Calculated properties

Q: What does HSE06 give for CaSr4Te5 (space group I4/mmm, no. 139)?
A: The lowest zone-centre optic mode frequency (negative when imaginary) is 32.10 cm-1.

Task: estimate the HSE06 result for MoO6W (space group R3m, no. 160) (at 4 GPa).
Answer: lowest zone-centre optic mode frequency (negative when imaginary) -71.99 cm-1

Q: What does PBEsol give for AlBGa3P5 (space group Imm2, no. 44)?
A: The hole eff. mass (directional harmonic avg.) is 0.252 m₀, the polycrystalline shear modulus in the Voigt-Reuss-Hill approximation is 58.45 GPa, the Young's modulus E in the Hill approximation is 145.7 GPa, the VRH Poisson's ratio is 0.247 and the HV (empirical estimate) is 8.827 GPa.

Task: estimate the WC result for AlLaSSe (space group Pm, no. 6).
Answer: V/N 23 Å³/atom